DFT results

[GGA-PBEsol] Sn3HfO8 (space group Cmmm, #65), neutral Hf on the Sn site (site 1 of 2), 24-atom supercell, referenced to the pure elements (remark: doubtful: it includes the strain energy of another functional's geometry): formation energy = -5.09 eV